Crystal	System	Theory	Remark	Quadrupole coupling C_Q of ¹¹⁵In [MHz]	Field-gradient asymmetry η
low-density a-InGaZnO4 model with ρ = 5.24 g·cm⁻³	In atom (bonded to 5 O; 3.69 Å from the defect) at an O vacancy (charge +2; the missing O was bonded to 1 In and 2 Ga; nearest metals Ga at 1.9 Å, Ga at 2.2 Å, In at 2.7 Å, Ga at 3.2 Å and Zn at 3.5 Å)	r2SCAN	such values missed their lab check, which had only other elements; a learned potential made the glass	172	0.72